TlAlF4 (thallium tetrafluoroaluminate) (No. 123) | LDA | formation energy -3.20 eV per atom